Computed values

- wurtzite AlN with Zn on 33.3% of the cation sites and Ta on 16.7% of the cation sites, stress-free, one quasi-random Al24Zn16Ta8N48 cell: r²SCAN+rVV10 ECN of N 3.8, mean interatomic distance from N to its bonded neighbors 1.940 Å